{"formula": "Pt2Ir3La", "sg": "P6/mmm", "xc": "PET-OMat-S (machine-learned potential)", "Hill-averaged shear modulus G_H [GPa]": 83.03, "modulus of elasticity (Hill average) [GPa]": 218.7, "c11 [GPa]": 285.7, "c12 [GPa]": 150.9, "c13 [GPa]": 137.1, "c33 [GPa]": 384.6}